compound; space group; system; theory; remark; result
tetragonal K2TlTaSe4; I-42m; -3.6% isotropic strain within the (001) plane; HSE06+BSE; -; binding energy of the lowest direct exciton 0.387 eV
triclinic FeNbVO6; P1; -; SevenNet-l3i5 (machine-learned potential); "doubtful: it relaxed to a cell whose proportions differ from the given one's by over 8%; without LO-TO splitting"; top optical phonon 924 cm-1
triclinic ordered Sr0.5Ca0.5ClBr; P-1; -; r2SCAN+SOC; doubtful: it includes the strain energy of another functional's geometry; energy of mixing from SrClBr and CaClBr in the P21/m structure 3.981 meV/atom
trigonal SrNiSeO6; P312; in the unit cell of SrNiTeO6; HSE06; -; calculated smallest direct gap 2.956 eV
Hf4C2SiSn; P-6m2; -; r2SCAN; -; "resistivity from phonons at 300 K (in the basal plane) 20.36 μΩ cm; resistivity from phonons at 300 K (along c) 53.56 μΩ cm; electron-phonon coupling constant λ 0.421; electrons' mean free path at 300 K 8.410 nm"
orthorhombic ordered Ga0.75Al0.25Sb0.25As0.75; Pmm2; -; vdW-DF3-opt1; doubtful: the gap is so narrow that the bands may be inverted; mean electron mass 0.02 m_e
orthorhombic ordered Al0.75In0.25P0.5As0.5; Pmm2; -; PET-OMAD-S (machine-learned potential); -; "shear modulus (Hill average) 34.66 GPa; Young's modulus (Hill average) 89.38 GPa; Poisson's ratio (Hill average) 0.289; Vickers hardness (empirical estimate) 5.234 GPa; longitudinal speed of sound in a polycrystal 5.614 km/s; transverse speed of sound in a polycrystal 3.057 km/s"
orthorhombic HfPtSi; Pnma; -; LDA; doubtful: it includes the strain energy of another functional's geometry; energy of formation -1.16 eV/atom
Mo2IrCu; Fmmm; -; HSE06; -; volume 14.0 Å³/atom
hexagonal Ba2NiZnAs2; P-6m2; -; r2SCAN+rVV10; -; density of states within about 0.2 eV of the Fermi level 0.559 states/eV per atom
monoclinic Ga3BNSb3; Cm; -; PBEsol; without LO-TO splitting; top optical phonon 923 cm-1
orthorhombic RuSbAs; Pmn21; -; HSE06; -; lowest optical phonon at the zone centre (negative if imaginary) 100.8 cm⁻¹